PBE0 run on In4Se3S (space group Pm) (remark: doubtful: it includes the strain energy of another functional's geometry) finished: excess enthalpy over a mechanical mixture of Pnnm InS and Pnnm InSe = 3.595 meV per atom